Au4In (100) surface (#87), 6.6 Å slab by HSE06 → work function φ 4.62 eV